a regular Si-O bond near the interface of SiO2 on the polar faces of GaN (1.3 Å into the amorphous SiO2 from interface 1, the Ga face, (0001), of GaN against SiO2, total charge 0, reaction: among the atoms of Si-O + HCl, a step that breaks O-H and forms O-H) was studied in r²SCAN (remark: one path at one site in one model; a more direct path may be much lower; not checked against measurements), where its TS energy referenced to the separated reactants, neutral site and gas-phase HCl equals -0.19 eV.